Computed values

Within PBE+D3(BJ), ReWS₄ in No. 6 is found to have a N(E) within ~0.2 eV of E_F of 0.441 states/eV per atom.